{"compound": "Cu2ScSi2", "space_group": "I4/mmm", "system": "Sc 2p core level, reference: scandium, in space group 194", "method": "r2SCAN", "Fermi-level-referenced binding energy (BE) [eV]": 399.01, "XPS chemical shift [eV]": 0.71, "initial-state contribution to the core-level shift [eV]": 0.56, "final-state contribution to the core-level shift [eV]": 0.15}
{"compound": "Pt8In2As", "space_group": "P4/mmm", "system": "In 3d core level, reference: indium, in space group 139", "method": "r2SCAN", "Fermi-level-referenced binding energy (BE) [eV]": 443.70, "XPS chemical shift [eV]": -0.20, "initial-state contribution to the core-level shift [eV]": -0.53, "final-state contribution to the core-level shift [eV]": 0.33}
{"compound": "AlCo2Si2", "space_group": "P-3m1", "system": "Al 2p3/2 core level", "method": "HSE06", "Fermi-level-referenced binding energy (BE) [eV]": 72.28}
{"compound": "Hf3NSc", "space_group": "Pmn2_1", "system": "N 1s core level, reference: TiN, in space group 225", "method": "r2SCAN", "Fermi-level-referenced binding energy (BE) [eV]": 396.58, "XPS chemical shift [eV]": -0.59, "initial-state contribution to the core-level shift [eV]": -0.72, "final-state contribution to the core-level shift [eV]": 0.13}
{"compound": "AlAu4", "space_group": "P2_13", "system": "Au 4f core level, reference: gold, in space group 225", "method": "r2SCAN", "Fermi-level-referenced binding energy (BE) [eV]": 84.32, "XPS chemical shift [eV]": 0.32, "initial-state contribution to the core-level shift [eV]": 0.27, "final-state contribution to the core-level shift [eV]": 0.05}
{"compound": "orthorhombic perovskite SRO", "system": "O 1s core level, reference: IrO2, in space group 136", "method": "r2SCAN", "Fermi-level-referenced binding energy (BE) [eV]": 529.24, "XPS chemical shift [eV]": -0.76, "initial-state contribution to the core-level shift [eV]": -1.01, "final-state contribution to the core-level shift [eV]": 0.25}
{"compound": "chromium tetraboride", "space_group": "Immm", "system": "B 1s core level, reference: ZrB2, in space group 191", "method": "r2SCAN", "Fermi-level-referenced binding energy (BE) [eV]": 187.69, "XPS chemical shift [eV]": -0.21, "initial-state contribution to the core-level shift [eV]": -0.20, "final-state contribution to the core-level shift [eV]": -0.01}
{"compound": "tetragonal tantalum", "space_group": "P-42_1m", "system": "Ta 4f core level, reference: tantalum, in space group 229", "method": "r2SCAN", "Fermi-level-referenced binding energy (BE) [eV]": 21.91, "XPS chemical shift [eV]": 0.31, "initial-state contribution to the core-level shift [eV]": 0.22, "final-state contribution to the core-level shift [eV]": 0.09}
{"compound": "C3Nb2Zr2", "space_group": "C2/m", "system": "Zr 3d5/2 core level", "method": "HSE06", "Fermi-level-referenced binding energy (BE) [eV]": 178.12}
{"compound": "tetragonal BaNi2P4", "system": "Ba 3d5/2 core level", "method": "HSE06", "Fermi-level-referenced binding energy (BE) [eV]": 775.43}
{"compound": "B2MgNi3", "space_group": "P6_422", "system": "Ni 2p core level, reference: NiAl, in space group 221", "method": "r2SCAN", "Fermi-level-referenced binding energy (BE) [eV]": 853.15, "XPS chemical shift [eV]": 0.35, "initial-state contribution to the core-level shift [eV]": 0.41, "final-state contribution to the core-level shift [eV]": -0.06}
{"compound": "MoTaW14", "space_group": "Cmmm", "system": "Mo 3d core level, reference: molybdenum, in space group 229", "method": "r2SCAN", "Fermi-level-referenced binding energy (BE) [eV]": 227.88, "XPS chemical shift [eV]": -0.02, "initial-state contribution to the core-level shift [eV]": -0.06, "final-state contribution to the core-level shift [eV]": 0.05}